Computed values

According to DFT-r2SCAN, monoclinic Pd4Te3Se2 [C2/m] has an imaginary part of the dielectric constant due to interband transitions at 0.5 eV of 124, an imaginary part of the dielectric constant due to interband transitions at 0.75 eV of 90, an imaginary part of the dielectric constant due to interband transitions at 1 eV of 50, an imaginary part of the dielectric constant due to interband transitions at 1.25 eV of 36, an imaginary part of the dielectric constant due to interband transitions at 1.5 eV of 31 and an imaginary part of the dielectric constant due to interband transitions at 2 eV of 17.

According to DFT-r2SCAN, rhombohedral Na4Bi3MnS8 [R-3m] has an E_f of -0.90 eV atom⁻¹.

According to DFT-r2SCAN, Ba5CaAg4 [C2/m] has a minimum Ag–Ag interatomic distance of 2.99 Å, a first-neighbor distance r(Ca–Ag) of 3.02 Å and a first-neighbor distance r(Ba–Ag) of 3.37 Å.

At the DFT-r2SCAN level, orthorhombic ruthenium dioxide [Pbcn] shows a plasma frequency of 0.88 eV, an RMS Fermi velocity of 1.46 ×10⁵ m/s, a bulk resistivity × electron mean free path of 107 ×10⁻¹⁶ Ω m², a smallest intraband plasma frequency of 0.44 eV, a largest intraband plasma frequency of 1.30 eV and a ρλ along the most favorable axis of 52.8 ×10⁻¹⁶ Ω m². Experiment gives RuO2 (P42/mnm) a plasma energy of 5.22 eV (Drude term of Drude-Lorentz fit, bulk).

According to r²SCAN+rVV10, monoclinic Pm2Br5 [P2_1/m] has a spacing between the uppermost valence band and the next one of like spin of 0.00 eV.

According to DFT-r2SCAN, cubic Li2Pd3B [P4_332] has a principal component of the electric field gradient at the lithium site of -0.12 ×10²¹ V/m², a Li-site field-gradient asymmetry parameter of 0.00, a Li quadrupolar coupling magnitude of 0.120 MHz, a max. NQR freq. (Li) of 0.060 MHz, a principal component of the electric field gradient at the palladium site of -8.43 ×10²¹ V/m² and a Pd-site field-gradient asymmetry parameter of 0.82.

At the r²SCAN + SOC level, CoNi15Zn4 [P4/mmm] shows an orbital contribution to the Co magnetic moment with spins oriented along the c axis of 0.074 Bohr magnetons and a Co orbital magnetic moment (spin quantization axis along a) of 0.070 Bohr magnetons.

At the DFT-r2SCAN level, tetragonal NaLaCo4P4 [P4/mmm] shows a calculated E_g of 0.00 eV.